Relaxed structures from a DFT study of Fe on Al's site at the perfect basal screw dislocation in AlN (P63mc)

They can include metastable forms and reference structures, such as a clean host or a free molecule. Learned potentials proposed many of the starting structures, and made any amorphous part.

The defect in the dipole's cell (Al287FeN288, net moment 5 μB), relaxed in r2SCAN:
576
Lattice="16.2484 -14.9327 1.5532 16.1962 14.9327 -1.5536 0 0 12.4276" pbc="T T T"
N 22.725 7.171 -0.655
Al 10.133 7.763 -0.599
Al 20.932 7.767 -0.479
N 20.937 9.665 -0.457
Al 11.934 10.241 -0.451
N 20.93 4.705 -0.372
Al 11.943 5.282 -0.386
N 11.929 7.177 -0.438
N 17.327 7.18 -0.367
Al 15.532 7.767 -0.36
N 15.535 9.662 -0.362
Al 17.328 10.253 -0.357
N 15.538 4.689 -0.28
Al 17.329 5.285 -0.292
N 17.325 12.149 -0.288
Al 15.532 12.737 -0.264
N 11.927 2.191 -0.161
Al 20.905 2.807 -0.222
N 17.316 2.198 -0.117
Al 15.528 2.792 -0.13
N 15.557 -0.298 0.121
Al 17.342 0.3 0.097
N 20.942 -0.301 0.183
Al 11.957 0.291 0.16
N 3.776 2.198 0.182
Al 29.059 2.788 0.178
N 17.358 -2.775 0.291
Al 15.558 -2.199 0.267
Al 22.704 0.324 0.252
N 25.399 2.186 0.32
N 11.962 -2.797 0.359
Al 20.955 -2.199 0.384
N 10.199 -0.308 0.353
Al 10.175 -2.194 0.504
Al 7.442 2.789 0.518
N 10.162 -5.272 0.625
Al 22.759 -4.674 0.624
N 22.746 -2.774 0.595
N 7.44 4.685 0.581
Al 25.446 5.272 0.603
N 26.386 -5.272 0.931
Al 6.535 -4.674 0.931
N 9.216 7.172 0.939
Al 23.641 7.763 0.873
N 6.523 -2.775 0.96
Al 23.664 2.789 1.038
N 23.661 4.685 0.974
Al 9.226 5.272 0.952
Al 26.399 -2.196 1.052
N 20.022 7.185 1.092
Al 12.837 7.764 1.122
N 12.84 9.656 1.109
Al 20.026 10.251 1.114
N 28.185 -2.799 1.197
Al 4.732 -2.201 1.172
N 26.421 -0.31 1.203
N 9.178 2.187 1.236
N 12.848 4.687 1.195
Al 20.022 5.292 1.181
N 14.632 7.176 1.194
Al 18.227 7.77 1.178
N 18.231 9.665 1.188
Al 14.633 10.248 1.192
Al 6.481 0.323 1.303
N 18.231 4.696 1.269
Al 14.639 5.281 1.258
N 14.633 12.143 1.273
Al 18.227 12.737 1.273
N 4.72 -0.304 1.373
N 31.78 -0.298 1.435
Al 28.18 0.286 1.396
N 14.626 2.195 1.441
N 19.997 2.201 1.373
Al 12.839 2.793 1.378
Al 18.216 2.798 1.412
Al 1.12 0.297 1.46
N 14.652 -12.739 1.668
Al 18.243 -12.14 1.699
N 12.872 -0.3 1.73
N 18.249 -0.292 1.677
Al 14.652 0.295 1.656
Al 20.031 0.311 1.688
N 28.148 2.187 1.718
N 18.259 -10.244 1.843
N 14.656 -2.78 1.842
Al 18.255 -2.189 1.838
Al 4.683 2.806 1.778
N 12.869 -10.252 1.914
Al 14.661 -9.664 1.855
Al 20.05 -9.641 1.928
Al 18.267 -7.16 1.94
N 18.26 -5.265 1.923
Al 14.653 -4.673 1.927
N 20.046 -2.783 1.938
Al 12.864 -2.194 1.885
Al 9.222 0.273 1.899
N 6.437 2.176 1.938
Al 26.374 2.796 1.885
N 14.624 -7.778 1.972
N 20.059 -7.748 2.022
Al 12.847 -7.166 1.994
N 12.863 -5.274 2.002
Al 20.056 -4.679 1.996
N 23.724 -0.295 1.952
N 9.237 -2.779 2.102
N 26.377 4.682 2.11
Al 6.507 5.271 2.124
N 9.238 -7.761 2.17
Al 23.671 -7.169 2.235
N 23.677 -5.266 2.202
Al 9.247 -4.679 2.194
Al 23.678 -2.189 2.16
N 7.453 -5.266 2.46
Al 25.471 -4.68 2.469
Al 7.455 -2.19 2.502
Al 22.727 5.271 2.539
N 22.726 7.171 2.452
Al 10.133 7.763 2.508
N 25.46 -2.78 2.56
N 10.156 4.683 2.553
Al 20.932 7.767 2.628
N 20.937 9.665 2.65
N 3.822 -2.785 2.725
N 7.502 -0.295 2.711
N 22.658 2.176 2.725
N 20.93 4.705 2.735
Al 11.943 5.282 2.721
N 11.929 7.178 2.669
N 17.327 7.18 2.74
Al 15.532 7.767 2.747
N 15.535 9.661 2.745
Al 11.934 10.241 2.655
Al 17.328 10.253 2.75
Al 29.089 -2.2 2.779
Al 25.445 0.272 2.764
Al 10.152 2.797 2.778
N 15.538 4.689 2.827
Al 17.329 5.285 2.815
N 17.325 12.149 2.818
Al 15.532 12.737 2.842
N 29.095 -0.305 2.933
N 11.927 2.191 2.946
Al 20.905 2.807 2.885
N 2.026 -0.297 2.987
Al 3.808 0.308 2.975
Al 30.874 0.293 3.007
N 17.317 2.2 2.99
Al 15.528 2.792 2.977
N 17.343 -12.739 3.227
Al 15.556 -12.146 3.24
N 15.558 -0.293 3.229
Al 17.343 0.303 3.204
N 20.943 -0.301 3.291
Al 11.957 0.29 3.268
N 3.775 2.199 3.289
Al 29.061 2.792 3.285
N 15.567 -10.25 3.391
Al 17.356 -9.65 3.401
N 17.351 -2.781 3.398
Al 15.559 -2.189 3.376
Al 22.704 0.324 3.359
N 25.399 2.186 3.427
N 20.958 -10.229 3.482
Al 11.967 -9.651 3.495
N 17.355 -7.753 3.478
Al 15.56 -7.162 3.482
N 15.561 -5.268 3.473
Al 17.355 -4.676 3.466
N 11.961 -2.797 3.467
Al 20.956 -2.199 3.492
N 10.199 -0.309 3.46
N 11.944 -7.755 3.554
Al 20.965 -7.165 3.591
N 20.966 -5.267 3.567
Al 11.957 -4.689 3.563
Al 10.175 -2.194 3.611
Al 7.442 2.789 3.625
Al 10.152 -7.169 3.71
N 10.16 -5.271 3.732
Al 22.759 -4.673 3.731
N 22.746 -2.774 3.702
N 7.441 4.685 3.688
Al 25.446 5.272 3.71
N 22.757 -7.762 3.764
N 26.386 -5.272 4.038
Al 6.535 -4.674 4.038
N 9.216 7.172 4.046
Al 23.641 7.763 3.981
N 6.523 -2.774 4.067
Al 23.664 2.789 4.145
N 23.661 4.685 4.082
Al 9.226 5.272 4.059
Al 26.399 -2.195 4.159
N 20.022 7.185 4.199
Al 12.838 7.764 4.229
N 12.84 9.656 4.216
Al 20.026 10.252 4.22
N 28.185 -2.8 4.304
Al 4.732 -2.2 4.279
N 26.422 -0.31 4.31
N 9.178 2.187 4.343
N 12.848 4.688 4.302
Al 20.022 5.292 4.288
N 14.632 7.177 4.301
Al 18.227 7.77 4.285
N 18.23 9.665 4.295
Al 14.633 10.249 4.299
Al 6.481 0.324 4.41
N 18.23 4.697 4.376
Al 14.639 5.281 4.365
N 14.633 12.144 4.379
Al 18.227 12.738 4.38
N 4.72 -0.303 4.479
N 31.78 -0.298 4.541
Al 28.18 0.288 4.502
N 14.626 2.197 4.548
N 19.996 2.201 4.48
Al 12.838 2.793 4.485
Al 18.216 2.799 4.519
Al 1.12 0.299 4.566
N 14.651 -12.74 4.776
Al 18.242 -12.136 4.804
N 12.873 -0.302 4.837
N 18.248 -0.294 4.783
Al 14.651 0.297 4.764
Al 20.03 0.31 4.795
N 28.149 2.19 4.824
N 18.258 -10.237 4.947
N 14.659 -2.787 4.945
Al 18.254 -2.193 4.943
Al 4.683 2.806 4.885
N 12.874 -10.246 5.021
Al 14.665 -9.652 4.957
Al 20.05 -9.641 5.034
N 14.658 -7.756 5.03
Al 18.257 -7.162 5.039
N 18.258 -5.267 5.028
Al 14.658 -4.682 5.026
N 20.045 -2.784 5.044
Al 12.866 -2.198 4.992
Al 9.222 0.273 5.006
N 6.437 2.176 5.044
Al 26.374 2.796 4.992
N 20.051 -7.747 5.124
Al 12.862 -7.169 5.095
N 12.866 -5.275 5.108
Al 20.054 -4.68 5.103
N 23.724 -0.294 5.059
N 9.237 -2.779 5.209
N 26.378 4.683 5.216
Al 6.507 5.271 5.23
N 9.237 -7.761 5.278
Al 23.672 -7.169 5.342
N 23.678 -5.266 5.309
Al 9.246 -4.679 5.302
Al 23.678 -2.189 5.267
N 7.453 -5.266 5.567
Al 25.471 -4.68 5.575
Al 7.454 -2.189 5.609
Al 22.726 5.271 5.646
N 22.724 7.171 5.559
Al 10.134 7.763 5.615
N 25.46 -2.779 5.667
N 10.157 4.683 5.66
Al 20.931 7.767 5.735
N 3.822 -2.785 5.832
N 7.502 -0.294 5.818
N 22.658 2.176 5.831
N 20.93 4.705 5.842
Al 11.943 5.282 5.828
N 11.93 7.178 5.775
N 17.327 7.181 5.847
N 20.937 9.665 5.756
Al 11.935 10.242 5.762
Al 29.089 -2.2 5.885
Al 25.445 0.273 5.87
Al 10.152 2.797 5.885
N 15.538 4.69 5.934
Al 17.329 5.286 5.922
Al 15.532 7.767 5.854
N 15.535 9.662 5.852
Al 17.328 10.253 5.857
N 17.325 12.149 5.925
Al 15.532 12.738 5.949
N 29.095 -0.304 6.039
Al 20.904 2.807 5.991
N 2.026 -0.297 6.093
Al 3.808 0.308 6.081
Al 30.874 0.293 6.113
N 11.927 2.191 6.052
N 17.317 2.199 6.096
Al 15.529 2.792 6.084
N 17.343 -12.736 6.333
Al 15.555 -12.143 6.345
N 15.558 -0.295 6.335
Al 17.343 0.302 6.31
N 20.943 -0.302 6.397
Al 11.958 0.289 6.374
N 3.775 2.199 6.396
Al 29.061 2.792 6.392
N 15.565 -10.246 6.495
Al 17.356 -9.648 6.507
N 17.352 -2.782 6.505
Al 15.558 -2.193 6.481
Al 22.704 0.324 6.466
N 25.399 2.186 6.533
N 20.958 -10.229 6.587
Al 11.968 -9.651 6.602
N 17.355 -7.752 6.583
Al 15.56 -7.164 6.576
N 15.562 -5.269 6.578
Al 17.356 -4.678 6.573
N 11.962 -2.799 6.573
Al 20.955 -2.199 6.598
N 10.199 -0.309 6.566
N 11.952 -7.755 6.656
Al 20.961 -7.165 6.694
N 20.965 -5.267 6.673
Al 11.959 -4.691 6.668
Al 10.176 -2.195 6.718
Al 7.443 2.789 6.731
Al 10.156 -7.17 6.815
N 10.162 -5.272 6.839
Al 22.759 -4.673 6.838
N 22.746 -2.774 6.809
N 7.441 4.685 6.794
Al 25.446 5.272 6.817
N 22.755 -7.762 6.87
N 26.386 -5.272 7.144
Al 6.534 -4.673 7.145
Al 23.64 7.763 7.087
N 6.522 -2.774 7.174
N 23.66 4.685 7.188
Al 9.226 5.272 7.166
N 9.217 7.172 7.153
Al 26.399 -2.195 7.266
Al 23.664 2.789 7.251
N 20.022 7.185 7.306
Al 12.838 7.764 7.336
N 12.84 9.657 7.323
Al 20.026 10.252 7.327
N 28.185 -2.799 7.41
Al 4.731 -2.2 7.385
N 26.421 -0.31 7.416
N 9.178 2.186 7.45
N 12.848 4.687 7.409
Al 20.022 5.292 7.395
N 14.632 7.177 7.408
Al 18.227 7.77 7.392
N 18.23 9.665 7.402
Al 14.633 10.249 7.406
Al 6.481 0.324 7.517
N 18.23 4.697 7.483
Al 14.639 5.281 7.472
N 14.633 12.144 7.486
Al 18.227 12.738 7.487
N 4.72 -0.303 7.586
N 31.78 -0.297 7.648
Al 28.18 0.287 7.608
N 19.996 2.201 7.587
Al 12.838 2.793 7.591
Al 18.216 2.798 7.626
Al 1.121 0.298 7.673
N 14.626 2.196 7.655
N 14.652 -12.74 7.881
Al 18.242 -12.136 7.91
N 12.873 -0.302 7.944
N 18.248 -0.294 7.89
Al 14.652 0.296 7.87
Al 20.03 0.31 7.902
N 28.148 2.188 7.93
N 14.659 -2.787 8.05
Al 18.254 -2.193 8.05
Al 4.683 2.806 7.991
N 12.873 -10.246 8.128
N 18.258 -10.237 8.052
Al 14.665 -9.653 8.063
Al 20.05 -9.641 8.141
N 14.658 -7.757 8.122
Al 18.257 -7.163 8.144
N 18.258 -5.267 8.136
Al 14.659 -4.682 8.129
Al 12.866 -2.198 8.098
Al 9.222 0.273 8.112
Al 26.373 2.796 8.098
N 20.051 -7.748 8.23
Al 12.862 -7.169 8.202
N 12.866 -5.276 8.214
Al 20.054 -4.68 8.209
N 20.045 -2.784 8.151
N 23.724 -0.294 8.166
N 6.437 2.176 8.151
N 9.237 -2.779 8.316
N 26.376 4.682 8.323
Al 6.507 5.271 8.337
N 9.236 -7.761 8.382
Al 23.673 -7.169 8.448
N 23.678 -5.266 8.415
Al 9.246 -4.679 8.407
Al 23.678 -2.189 8.374
N 7.452 -5.266 8.674
Al 25.472 -4.68 8.682
Al 7.454 -2.189 8.716
N 22.725 7.171 8.666
Al 10.133 7.763 8.722
N 25.461 -2.78 8.774
N 10.157 4.683 8.767
Al 22.727 5.271 8.752
Al 20.932 7.767 8.842
N 3.822 -2.785 8.939
N 7.502 -0.295 8.925
N 22.658 2.176 8.938
N 20.93 4.705 8.949
Al 11.943 5.282 8.935
N 11.929 7.178 8.882
N 20.937 9.665 8.863
Al 11.935 10.242 8.869
Al 29.089 -2.199 8.992
Al 25.445 0.272 8.978
Al 10.152 2.797 8.992
N 15.538 4.689 9.041
Al 17.329 5.285 9.029
N 17.327 7.18 8.954
Al 15.532 7.767 8.961
N 15.535 9.662 8.959
Al 17.328 10.253 8.964
N 17.325 12.149 9.032
N 29.095 -0.304 9.146
Al 20.904 2.807 9.098
Al 15.532 12.738 9.056
N 2.026 -0.297 9.201
Al 3.808 0.308 9.188
Al 30.874 0.293 9.22
N 11.927 2.191 9.159
N 17.317 2.2 9.203
Al 15.528 2.792 9.191
N 17.344 -12.738 9.439
N 15.558 -0.294 9.441
Al 17.343 0.302 9.417
Al 15.556 -12.146 9.45
N 20.943 -0.302 9.504
Al 11.957 0.29 9.481
N 3.776 2.198 9.502
Al 29.058 2.788 9.498
N 15.567 -10.25 9.598
Al 17.357 -9.65 9.614
N 17.351 -2.781 9.612
Al 15.559 -2.19 9.586
Al 22.704 0.324 9.573
N 25.399 2.186 9.64
N 20.959 -10.229 9.694
Al 11.966 -9.651 9.709
N 17.355 -7.753 9.689
Al 15.561 -7.164 9.671
N 15.561 -5.269 9.683
Al 17.355 -4.677 9.68
N 11.961 -2.798 9.679
Al 20.956 -2.199 9.704
N 10.199 -0.309 9.673
N 11.944 -7.755 9.758
Al 20.966 -7.165 9.798
N 20.967 -5.267 9.779
Al 11.957 -4.69 9.773
Al 10.175 -2.194 9.824
Al 7.442 2.789 9.838
Al 10.151 -7.17 9.919
N 10.16 -5.271 9.945
Al 22.76 -4.673 9.944
N 22.746 -2.774 9.915
N 7.44 4.685 9.902
Al 25.446 5.272 9.923
N 22.758 -7.762 9.975
Al 23.641 7.763 10.194
N 26.386 -5.272 10.251
Al 6.534 -4.674 10.252
N 6.523 -2.775 10.281
N 23.661 4.685 10.295
Al 9.226 5.272 10.273
N 9.216 7.172 10.26
Al 26.399 -2.196 10.372
Al 23.664 2.789 10.358
N 20.022 7.185 10.413
Al 12.837 7.764 10.443
N 12.84 9.656 10.43
Al 20.026 10.252 10.434
N 28.185 -2.799 10.517
Al 4.732 -2.201 10.492
N 26.421 -0.311 10.523
N 12.848 4.687 10.516
Al 20.022 5.292 10.502
N 14.632 7.176 10.515
Al 18.227 7.77 10.499
N 18.231 9.665 10.508
Al 14.633 10.249 10.513
Al 6.481 0.324 10.624
N 9.178 2.187 10.557
N 18.23 4.696 10.59
Al 14.639 5.281 10.579
N 14.633 12.144 10.593
Al 18.227 12.738 10.594
N 4.72 -0.304 10.693
Al 28.18 0.286 10.716
N 19.997 2.201 10.694
Al 12.839 2.792 10.699
Al 18.216 2.798 10.733
N 31.78 -0.297 10.755
Al 1.12 0.299 10.78
N 14.626 2.195 10.762
N 14.652 -12.738 10.988
Al 18.243 -12.139 11.016
N 18.249 -0.293 10.996
Al 14.652 0.295 10.978
Al 20.03 0.311 11.009
N 28.148 2.186 11.038
N 12.872 -0.3 11.05
Al 4.683 2.806 11.099
N 12.868 -10.252 11.235
N 18.26 -10.242 11.157
Al 14.661 -9.666 11.164
Al 20.051 -9.641 11.247
N 14.624 -7.778 11.179
Al 18.267 -7.16 11.243
N 18.26 -5.266 11.241
Al 14.653 -4.674 11.228
N 14.656 -2.781 11.153
Al 12.864 -2.195 11.204
Al 18.256 -2.19 11.155
Al 9.222 0.273 11.219
Al 26.373 2.796 11.205
N 20.06 -7.747 11.332
Al 12.85 -7.166 11.304
N 12.864 -5.275 11.32
Al 20.057 -4.679 11.315
N 20.046 -2.783 11.257
N 23.724 -0.295 11.273
N 6.437 2.176 11.258
N 9.237 -2.779 11.423
N 26.376 4.682 11.43
Al 6.506 5.271 11.444
N 9.238 -7.761 11.49
N 23.677 -5.266 11.523
Al 9.247 -4.679 11.515
Al 23.678 -2.189 11.481
Al 23.671 -7.169 11.555
N 7.453 -5.266 11.781
Al 25.471 -4.68 11.789
Al 7.454 -2.189 11.823
N 25.46 -2.78 11.881
N 10.156 4.683 11.874
Al 22.727 5.271 11.859
N 3.822 -2.785 12.046
N 7.502 -0.295 12.031
N 22.658 2.176 12.045
Al 29.089 -2.2 12.099
Al 25.445 0.272 12.084
Al 10.152 2.797 12.099
N 2.026 -0.296 12.308
N 29.095 -0.304 12.254
Al 3.808 0.308 12.295
Al 30.874 0.293 12.327
N 17.343 -12.735 12.547
Al 15.555 -12.144 12.559
N 15.564 -10.243 12.708
Al 17.363 -9.66 12.721
N 20.957 -10.228 12.802
Al 11.967 -9.653 12.816
N 17.42 -7.773 12.798
Fe 15.559 -7.17 12.79
N 15.561 -5.209 12.792
Al 17.367 -4.669 12.787
N 11.951 -7.756 12.869
Al 20.962 -7.166 12.908
N 20.965 -5.267 12.887
Al 11.959 -4.688 12.882
Al 10.154 -7.17 13.028
N 22.756 -7.762 13.083
